Formula & Case & Method & Length of each of the 3 shortest Si–Te contacts, counting neighbors of Si and of its unrelaxed position [Å] & k$_{stretch}$(Si–Te) for the 3 nearest Te neighbouring Si or its starting site [eV/Å²] & Length of each of the 3 shortest Si–Zn contacts, counting neighbors of Si and of its unrelaxed position [Å] & k$_{stretch}$(Si–Zn) for the 3 nearest Zn neighbouring Si or its starting site [eV/Å²] & Silicon–tellurium separation for the 4th closest Te in the combined coordination environment of Si and its unrelaxed site [Å] & Si–Te bond-stretching force constant (4th closest Te atom among the neighbours of Si and of its original site) [eV/Å²] \\
\hline
sphalerite ZnTe & Si replacing Zn (Si$_{Zn}$), charge state 0, optimized geometry with off-center Si, similar to an interstitial-vacancy complex & HSE06 & 2.67 & 3.9 & 3.12 & 0.8 & 4.27 & 0.1 \\